Compound	Symmetry	System	Functional	Remark	Result	measured
I4mm Pb2ZrTiO6(110) [perovskite (100)] on F-43m CdS(100)	-	-	r2SCAN+rVV10 with HSE06 band edges	this method missed its lab check	CBM of the film relative to the substrate 1.11 eV	-
AuSbSe	Pmn21	197Au Mössbauer spectrum	r2SCAN+rVV10	-	nuclear quadrupole splitting of Au 1.74 mm/s; zz component of the Au electric-field-gradient tensor in its principal axis system 16.4 ×10²¹ V/m²; η of the EFG at Au 0.07	-
Ti3TeCl7	P3m1, trigonal	-	r2SCAN+U+rVV10 shifted to the HSE06 gap	-	ordinary-ray index of refraction at a wavelength of 589 nm 2.48; refractive index at 589 nm for light polarized along c 2.15	-
In3PO4	P63, hexagonal	point defect F_O, 6c site (0.13, 0.55, 0.62)	DD-RSH-CAM	-	(+/0) donor level above the valence band 0.92 eV; (+/0) donor level below the conduction band 0.38 eV; (0/-) acceptor level above the valence band 0.93 eV; (0/-) acceptor level below the conduction band 0.37 eV	-
V2O5	Cc, monoclinic	point defect Mo_V, 4a site at x = 0.2, y = 0.27, z = 0.71, growth conditions giving the lowest defect formation energy	r2SCAN with HSE06 band edges	further charges may be stable	formation energy E_f of the defect with charge +1 for a Fermi level at the top of the valence band -2.37 eV	-
TlMgVBr6	C2, monoclinic	-	r2SCAN+SOC	-	m_orb(V) for M ∥ [0.07 0 1] -0.026 μB	-
HfCoSi	Pnma, orthorhombic	-	r²SCAN	-	Curie point 139 K; molecular-field ordering temperature 235 K; Weiss temperature θ_W 235 K; bandwidth of the spin-wave dispersion 291 meV	-
RbCaFe4As4	P4/mmm, tetragonal	-	r2SCAN+SOC	-	MAE density 0.23 MJ/m³; magnetocrystalline anisotropy energy 0.075 meV per magnetic atom	-
rock salt PbTe	Fm-3m, cubic	point defect Te_Pb	HSE06	further charges may be stable	(2+/+) double donor level above the valence band 0.50 eV; (2+/+) double donor level below the conduction band 0.65 eV; (+/0) donor level above the valence band 0.52 eV; (+/0) donor level below the conduction band 0.63 eV; (0/2-) transition level above the valence band 0.56 eV; (0/2-) transition level below the conduction band 0.58 eV	-
TaMnB2	Pnma, orthorhombic	-	r2SCAN+SOC	-	MAE density 0.075 MJ/m³; magnetocrystalline anisotropy energy 0.018 meV per magnetic atom	-
GdIrCu	Imma, orthorhombic	-	r²SCAN	-	zz component of the Gd electric-field-gradient tensor in its principal axis system -0.82 ×10²¹ V/m²; unsigned quadrupole coupling constant (QCC) of Gd 25.1 MHz; highest ν_NQR(Gd) 12.7 MHz; zz component of the Ir electric-field-gradient tensor in its principal axis system -31.4 ×10²¹ V/m²; η of the EFG at Ir 0.55	-
MnNi3	C2/m, monoclinic	-	r2SCAN+SOC	-	m_orb(Mn) for M ∥ [1 0 −0.53] 0.013 μB; Mn orbital magnetic moment (spin quantization axis along b) 0.018 μB	-
Ba8PtAu2	C2/m	197Au Mössbauer spectrum	r²SCAN	-	nuclear quadrupole splitting of Au -0.80 mm/s; zz component of the Au electric-field-gradient tensor in its principal axis system -7.34 ×10²¹ V/m²; η of the EFG at Au 0.41	-
AgAlGe2O6	C2/c, monoclinic	point defect Ge_Al, chemical potentials set by the host's decomposition products	r2SCAN with HSE06 band edges	-	formation energy E_f of the defect with charge +1 for a Fermi level at the top of the valence band -0.69 eV; formation energy E_f of the defect with charge -1 for a Fermi level at the top of the valence band 4.92 eV	-
HfMnAl2	Cmcm, orthorhombic	-	r2SCAN+SOC	-	Hf orbital magnetic moment (spin quantization axis along b) -0.020 μB; Mn orbital magnetic moment (spin quantization axis along b) 0.029 μB; Al orbital magnetic moment (spin quantization axis along b) -0.003 μB; orbital moment μ_L of Hf for spins parallel to the a axis -0.041 μB; orbital moment μ_L of Mn for spins parallel to the a axis 0.040 μB; orbital moment μ_L of Al for spins parallel to the a axis -0.001 μB	-
AlInAs2(001) [zincblende (100)] deposited on ZnSnAs2(100), coincidence cell 3	-	-	r2SCAN+rVV10	not checked against measurements	VBM of the film relative to the substrate -0.33 eV; CBM of the film relative to the substrate 0.53 eV	-
Y2NiPt	Amm2, orthorhombic	-	r²SCAN	-	zz component of the Pt electric-field-gradient tensor in its principal axis system 16.7 ×10²¹ V/m²; η of the EFG at Pt 0.68	-
delafossite CuFeO2	R-3m	-	PBE0	-	a-axis length 3.038 angstrom; c 17.170 angstrom	a = 3.03, c = 17.09 Å (delafossite)
Cs2Hg2NiBr8	C2/m, monoclinic	-	r2SCAN+U+rVV10	-	energy separation to the next valence band of the same spin 0.30 eV	-
V2MoO8	C2/m, monoclinic	-	HSE06+SOC	-	600 K thermoelectric power (TEP) without doping -566 μV/K; 900 K thermoelectric power (TEP) without doping -371 μV/K	-
CrNi3Sb4	P-3m1, trigonal	-	r2SCAN+SOC	-	orbital contribution to the Cr magnetic moment with spins oriented along the c axis -0.012 μB; orbital moment μ_L of Cr for spins parallel to the a axis -0.005 μB	-
Ba4Nb2TeO12	R3m, rhombohedral	point defect Vac_Nb, 3a site at x = 0, y = 0, z = 0.29, growth conditions giving the lowest defect formation energy	r2SCAN with HSE06 band edges	-	formation energy E_f of the defect with charge +1 for a Fermi level at the top of the valence band 4.45 eV; formation energy E_f of the defect with charge -1 for a Fermi level at the top of the valence band 6.92 eV; formation energy E_f of the defect with charge -2 for a Fermi level at the top of the valence band 8.49 eV	-
CaAuSi	Imm2, orthorhombic	-	r²SCAN	-	zz component of the Au electric-field-gradient tensor in its principal axis system 45.4 ×10²¹ V/m²; η of the EFG at Au 0.16; unsigned quadrupole coupling constant (QCC) of Au 601 MHz; highest ν_NQR(Au) 302 MHz	-
Ba4RhAu	C2/c, monoclinic	-	r2SCAN+rVV10	-	zz component of the Rh electric-field-gradient tensor in its principal axis system 1.34 ×10²¹ V/m²; η of the EFG at Rh 0.62; zz component of the Au electric-field-gradient tensor in its principal axis system 7.54 ×10²¹ V/m²; η of the EFG at Au 0.38; unsigned quadrupole coupling constant (QCC) of Au 99.8 MHz; highest ν_NQR(Au) 51.1 MHz	-